MoNi2 [I4/mmm]; MACE-MPA-0 (machine-learned potential); C44: 116.3 GPa; VRH Poisson's ratio: 0.356; polycrystalline longitudinal sound velocity: 5.369 km/s; polycrystalline transverse sound velocity: 2.537 km/s; Debye temperature from elastic wave velocities: 366.5 K
TaZn7 [Fm-3m], neutral interstitial O atom (O_{i}), 32 atoms per supercell; AM05; electronic DOS in a window of about ±0.4 eV centered on the Fermi energy: 0.372 states/eV per atom
PdCu5Zn6 [Cmmm]; HLE17; electronic DOS in a window of about ±0.4 eV centered on the Fermi energy: 0.255 states/eV per atom
Sr7Ca3 [P-1], Y substituting for Sr (site 2 of 4), 1 in 21; GGA-PBEsol; electronic DOS in a window of about ±0.4 eV centered on the Fermi energy: 1.423 states/eV per atom
Cs2Hg3I8 [Cm], neutral vacant Cs site (Va_{Cs}), 26-atom simulation cell, with respect to the elemental phases; r2SCAN meta-GGA; E_f: 4.82 eV
Zn2SiF8 [C2/m], substitutional O impurity at the F site (O_{F}) (2-fold site), on 1 of 24 sublattice sites; GGA-PBEsol; lattice constant a: 8.722 Å; lattice parameter b: 6.520 Å; c: 4.250 Å; mean distance between the dopant and the closest atom: 1.746 Å; ΔV_atom/V_atom: 0.549 %
ordered MoP1.5As0.5(010) slab [Cm], 4.7 Å slab; BEEF-vdW; WF: 4.57 eV
Mg2La8In(001) slab [C2/m], 15.2 Å slab; HSE06 hybrid DFT; electronic DOS in a window of about ±0.2 eV centered on the Fermi energy: 0.906 states/eV per atom